Calculated properties

When SbB₇N₈ (Amm2) is calculated with rev-vdW-DF2, the calculated density is 3.182 g/cm³, the average nearest-neighbour interatomic distance is 1.488 angstrom, the lattice parameter a is 2.582 angstrom, the lattice constant b is 13.11 angstrom, the c-axis length is 9.542 angstrom and the average distance from the Sb site to its 3 nearest neighbors is 2.005 angstrom.
We ran PBE on TiNiGe (P4/nmm) and found that its calculated density is 6.959 g/cm³, its average nearest-neighbour interatomic distance is 2.507 angstrom, its lattice parameter a is 3.692 angstrom, its c-axis length is 6.275 angstrom and its average distance from the Ti site to its 13 nearest neighbors is 2.912 angstrom. Measurements on TiNiGe (NiTiSi type, Pnma) find a density of 7.11 g/cm³ (293 K, X-ray density, X-ray diffraction).
We ran PBE on PbBi (R-3m) and found that its calculated density is 10.75 g/cm³, its average nearest-neighbour interatomic distance is 3.555 angstrom, its lattice parameter a is 3.555 angstrom, its c-axis length is 17.62 angstrom and its minimum Pb–neighbor distance d_min is 3.555 angstrom.
When WSnS₃Se (P3m1) is calculated with rev-vdW-DF2, the calculated density is 6.286 g/cm³, the average nearest-neighbour interatomic distance is 2.524 angstrom, the lattice parameter a is 3.507 angstrom, the c-axis length is 11.85 angstrom and the average distance from the W site to its 6 nearest neighbors is 2.523 angstrom.
When La₃ScO₆ (Amm2) is calculated with PBE, the calculated density is 5.820 g/cm³, the average nearest-neighbour interatomic distance is 2.258 angstrom, the lattice parameter a is 3.906 angstrom, the lattice constant b is 9.472 angstrom, the c-axis length is 8.601 angstrom and the average distance from the Sc site to its 4 nearest neighbors is 2.032 angstrom.
We ran PBEsol on HfSiC2 (P63mc) and found that its calculated density is 7.375 g/cm³, its average nearest-neighbour interatomic distance is 1.945 angstrom, its lattice parameter a is 3.345 angstrom, its c-axis length is 10.71 angstrom and its average distance from the Hf site to its 4 nearest neighbors is 2.112 angstrom.
We ran PBEsol on Ru3Mo5 (C2/m) and found that its calculated density is 11.09 g/cm³, its average nearest-neighbour interatomic distance is 2.589 angstrom, its lattice parameter a is 10.02 angstrom, its lattice constant b is 8.781 angstrom, its c-axis length is 2.700 angstrom and its cell angle beta (conventional cell) is 99.31 °.
We ran PBE on CsPbSnBr5 (Fmmm) and found that its calculated density is 4.790 g/cm³, its average nearest-neighbour interatomic distance is 3.005 angstrom, its lattice parameter a is 12.13 angstrom, its lattice constant b is 12.16 angstrom, its c-axis length is 16.15 angstrom and its avg. 1NN shell distance (Br site) is 3.004 angstrom.